First-principles data

- Cu₅Sn₄ (P1, #1), slab: large: DFT-r2SCAN E_ads(H) from r2SCAN -0.12 eV, CO adsorption energy (r2SCAN) -1.24 eV, r2SCAN adsorption energy of H relative to that of CO 1.12 eV
- B₆Mg₂Ni (Pbam, #55): DFT-r2SCAN (remark: the magnetic order is undecided) maximum local magnetic moment 0.35 μ_B, net magnetization 0.00 T, absolute spin polarisation at the Fermi level 0.00 %, energy of the lowest non-ferromagnetic order relative to the ferromagnetic state -1 meV per magnetic atom
- CuLiO (I4/mmm, #139), neutral copper-site vacancy (V_{Cu}): DFT-PBEsol total magnetic moment difference (cell with one vacancy minus perfect cell) 0.00 μ_B
- Ge₁₆Hf₇O₄₈Si (P2, #3): DFT-r2SCAN ρ 5.42 g cm⁻³, E_hull (compound itself excluded from the hull) 100 meV/atom, cohesive energy (E_coh) 5.78 eV/atom
- Cu₉Ga₂IrPd₄ (Cmmm, #65): DFT-r2SCAN net magnetic moment μ 0.00 μB/atom
- LaO₆TaTi (P312, #149): G0W0@r2SCAN, before the exciton theoretical G0W0 band gap without excitonic effects 5.64 eV
- N₂NaW (P6₃/mmc, #194): DFT-r2SCAN modulus of rigidity (G) 96 GPa, Young modulus 245 GPa
- bixbyite-type ferric oxide: HSE06 (on a learned potential's structures, which DFT didn't relax again where its forces were small, with any size correction from that potential's own relaxations, and in HSE06's lattice) copper interstitial migration energy along the most favorable pathway (HSE06) 0.79 eV